DD-r2SCAN gives Fe incorporated on the Si sublattice (FeSi) in zinc blende SiGe [F4̄3m, No. 216] (ordered alloy, lowest-energy configuration for each charge state) (remark: the spin is unsure; not checked against measurements) a defect relaxation volume for q = 0 of 2.6 Å3, a rate of change of formation energy with (001) in-plane biaxial tensile strain at charge 0 of -19 meV/%, a strain derivative of the defect formation energy for uniaxial stress along [110] (tensile strain positive), charge state 0, minimum over defect orientations of -36 meV/% and a rate of change of the formation energy with uniaxial-stress tensile strain along [110], q = 0, highest value over orientations of 18 meV/%. r2SCAN predicts that vanadium incorporated on the Si sublattice complexed with P incorporated on the Si sublattice in 4H-SiC (ground-state structure at each charge state q) (remark: the pair may not be bound; not checked against measurements) has a ΔV_rel (q = +2, EF = EV) of 0.0 Å3, a relaxation volume in charge state +2 with the Fermi level at the conduction band minimum of 0.7 Å3, a gradient of formation energy against tensile biaxial strain, (001) plane, charge +2, p-type limit (EF at VBM) of -104 meV/%, a minimum ∂E_form/∂ε over orientations, uniaxial tension along [100] with lateral relaxation, charge state +2, Fermi level at Ev of -58 meV/% and a max. dE_f/dε over orientations (uniaxial stress ∥ [100], tensile ε > 0, q = +2, EF = E_VBM) of -31 meV/%.